Q: What does GW (G0W0 from PBE) give for CdZnSeTe (P3m1)?
A: The computed E_gap is 1.47 eV.

Task: estimate the PBEsol result for Ti3Mo3C2P4 (P-3m1).
Answer: lowest zone-centre optic mode frequency (negative when imaginary) 78.34 cm⁻¹

Q: What does GFN1-xTB (tight binding) give for Mo2S3Se (P3m1) (under uniaxial strain of +3.6% in the [1-100] direction, other dimensions fixed) (remark: doubtful: it relaxed to a cell whose proportions differ from the given one's by over 8%)?
A: The average electron effective mass is 0.80 mₑ.

Q: What does LDA give for Zn5S3Se2 (R3m) ((10-10)-plane biaxial strain: +1.5%)?
A: The strain energy is 3.571 meV atom⁻¹ and the average in-plane normal stress (+ tensile, − compressive) is 2.081 GPa.

Task: estimate the PBE result for La2YSc3O9 (P4/mmm).
Answer: average electron effective mass 0.79 mₑ

Task: estimate the PBE result for Zr3CN (R3c).
Answer: average DOS within approximately ±0.2 eV of the Fermi level 0.737 states/eV per atom

Q: What does PBEsol give for Cu6Al5 (C2/c) ((001)-plane biaxial strain: +1%)?
A: The lattice parameter a is 10.60 angstrom, the unit cell dimension b is 6.767 angstrom, the unit-cell edge length c is 8.982 angstrom, the crystal density is 5.425 g/cm3, the average distance from each atom to its closest neighbor is 2.453 angstrom and the min. Cu–1NN distance is 2.444 angstrom.

Task: estimate the LDA result for an atomically thin sheet of HfTe2.
Answer: average DOS within approximately ±0.2 eV of the Fermi level 0.309 states/eV per atom